DFT results

According to rev-vdW-DF2//r2SCAN+rVV10, the etch step (*O)3SnF + H2O(g) → (*O)2SnF(OH)···*OH (H2O adding across the Sn-O back bond; Sn in place of the reacting Si atom) on α-cristobalite SiO2(101) with 4.9 single silanols per nm² (1.63 nm² cell) (remark: not checked against measurements) has an adsorption energy before reaction (negative if bound) of -0.86 eV, a reaction energy (from the separated reactants to the product) of -0.56 eV and a reaction energy (from the separated reactants to the product, at the best site found) of -0.63 eV.

At the HSE06-D3(BJ)//r2SCAN+rVV10 with a CCSD(T) cluster correction level, the reaction Si2H6(g) → SiH3* + SiH3* (dissociative adsorption) at the two atoms of the upper terrace's last dimer (bare Si and bare Si) on stepped silicon (001)-(2×1) surface, rebonded SB edge structure, all other surface sites capped by H (4.73 nm² surface cell) (remark: not checked against measurements) shows an adsorption energy before reaction (negative if bound) of -0.25 eV and a reaction energy (from the separated reactants to the product) of -2.54 eV.